We ran RPBE on carbon interstitial at an edge dislocation with Burgers vector b = 1/2⟨111⟩ in elemental iron (Im-3m, no. 229) (Burgers vector b = 1/2⟨111⟩, ξ = ⟨112⟩, glide on (110), linear defect density of 1 per 7.0 Å) (remark: functionals differ widely in iron) and found that its Hirshfeld moment of C (in the bulk) is 0.09 μB.